Q: What does PBEsol give for tantalum atoms randomly occupying titanium lattice sites in TiSi2 [No. 70] (19% of Ti sites, equivalent to 6.2 per 100 total lattice sites)?
A: The typical dNN(Ta–Ta) is 4.19 angstrom, the typical separation of Ta from its nearest Ti neighbour is 3.17 angstrom, the typical separation of Ta from its nearest Si neighbour is 2.57 angstrom, the typical dNN(Ti–Ti) is 3.18 angstrom, the typical separation of Ti from its nearest Si neighbour is 2.53 angstrom and the typical dNN(Si–Si) is 2.51 angstrom.